Calculated properties

DFT-LDA run on PtCoAl (space group I4mm), (100) surface, 6.9 Å thick (remark: doubtful: it includes the strain energy of another functional's geometry) finished: surface energy = 2.25 J/m2
GGA-PBE run on MgZnO₂ (space group P3m1), (112̄0) surface, 8.2 Å thick finished: E_vac − E_VBM = 5.75 eV
DFT-LDA run on rock-salt PbSe, (110) surface, 13.1 Å thick finished: E_vac − E_VBM = 4.80 eV
WC run on NiO, (001) film, about 8 Å thick, with Zn for the outermost Ni finished: magnetization M = 0.46 μB per atom